| formula | case | functional | remark | result |
|---|---|---|---|---|
| C vacancy near the SiO2 interface on both polar faces of 4H-SiC (model 3) | interface 2: SiO2 on the (000-1) C-polar face of 4H-SiC, site 3.2 Å into the 4H-SiC, 4 Si neighbours | r2SCAN | one site in one model; includes a wider rearrangement of the stack; the carrier is trapped on other atoms nearby; involves a charge that breaks a bond of the interface's own; the same calculation in HSE06 missed its lab check | defect effective U parameter centered on charge state -1 -0.16 eV |
| an N vacancy near the interface of SiO2 on the polar faces of GaN | 5.9 Å into the GaN from interface 2, the N face, (000-1), of GaN against SiO2, at a site bonded to 4 Ga | r2SCAN | one site in one model; the same calculation in HSE06 missed its lab check | defect effective U parameter centered on charge state +1 2.35 eV |
| near-interface Mo_Al in an a-Al2O3/a-InGaZnO4 stack | 0.6 Å deep in the a-Al2O3 layer measured from interface 2, bonded to 4 O | HSE06 | one site in one model; includes a wider rearrangement of the stack; not converged with the cell's size; an unsure charge correction; this method missed its lab check | defect effective U parameter centered on charge state +2 0.31 eV |
| missing aluminum atom near the interface of Al0.25Ga0.75N coherently grown on GaN(0001) | 6.1 Å deep in Al0.25Ga0.75N, from interface 2 (N-polar (000-1) GaN against Al0.25Ga0.75N), 4-fold N coordinated | TASK | one site in one model; not converged with the cell's size; the same calculation in HSE06 missed its lab check | defect effective U parameter centered on charge state -2 0.35 eV |